Simulation summary

Q: What does r2SCAN give for CaInGa6 (space group Pmm2)?
A: The electrons per atom (filled shells, Ga 4p) is 2.1 and the band centre from the Fermi level (filled shells, Ga 4p) is -3.75 eV.

Task: estimate the r2SCAN result for orthorhombic ZrPSe (space group #71).
Answer: electrons per atom (filled shells, Zr 4d) 2.9, electrons per atom (filled shells, P 3p) 3.6, band centre from the Fermi level (filled shells, P 3p) -2.86 eV, electrons per atom (filled shells, Se 4p) 4.5 and band centre from the Fermi level (filled shells, Se 4p) -2.94 eV

Task: estimate the r2SCAN+rVV10 result for triclinic NaZn2(SO3)2(OH)·H2O (space group #2).
Answer: electrons per atom (filled shells, O 2p) 5.0 and band centre from the valence band top (filled shells, O 2p) -3.88 eV

Q: What does r2SCAN give for tetragonal Rh2FeCr (space group #119)?
A: The electrons per atom (filled shells, Cr 3d) is 4.9, the band centre from the Fermi level (filled shells, Cr 3d) is -2.34 eV, the electrons per atom (filled shells, Fe 3d) is 6.5, the band centre from the Fermi level (filled shells, Fe 3d) is -3.40 eV, the electrons per atom (filled shells, Rh 4d) is 8.3 and the band centre from the Fermi level (filled shells, Rh 4d) is -2.88 eV.

Task: estimate the r2SCAN result for tetragonal Sn3Sr2 (space group #127).
Answer: electrons per atom (filled shells, Sn 5s) 1.6, band centre from the Fermi level (filled shells, Sn 5s) -6.95 eV, electrons per atom (filled shells, Sn 5p) 3.2 and band centre from the Fermi level (filled shells, Sn 5p) -1.95 eV

Task: estimate the r2SCAN result for Ti6ZnIn3 (space group P21/m).
Answer: electrons per atom (filled shells, Ti 3d) 3.0, band centre from the Fermi level (filled shells, Ti 3d) -1.28 eV, electrons per atom (filled shells, Zn 3d) 9.9, band centre from the Fermi level (filled shells, Zn 3d) -7.32 eV, electrons per atom (filled shells, In 5s) 1.2 and band centre from the Fermi level (filled shells, In 5s) -6.26 eV

Q: What does r2SCAN give for monoclinic Pd6Fe3Cr (space group #11)?
A: The electrons per atom (filled shells, Cr 3d) is 4.9, the band centre from the Fermi level (filled shells, Cr 3d) is -1.78 eV, the electrons per atom (filled shells, Fe 3d) is 6.4, the band centre from the Fermi level (filled shells, Fe 3d) is -3.61 eV, the electrons per atom (filled shells, Pd 4d) is 9.4 and the band centre from the Fermi level (filled shells, Pd 4d) is -3.20 eV.

Q: What does r2SCAN give for rhombohedral Al9Pd3Y (space group #155)?
A: The electrons per atom (filled shells, Y 4d) is 2.4, the band centre from the Fermi level (filled shells, Y 4d) is -2.27 eV, the electrons per atom (filled shells, Pd 4d) is 9.3, the band centre from the Fermi level (filled shells, Pd 4d) is -4.64 eV, the electrons per atom (filled shells, Al 3p) is 2.1 and the band centre from the Fermi level (filled shells, Al 3p) is -3.54 eV.